{"compound": "Hf₄Si₂AsPTe₄", "space_group": "I4̄2m, no. 121", "method": "LDA", "remark": "doubtful: it includes the strain energy of another functional's geometry", "energy of mixing from Hf2SiAsTe2 and Hf2SiPTe2 in the P-4m2 structure [meV/atom]": 0.703}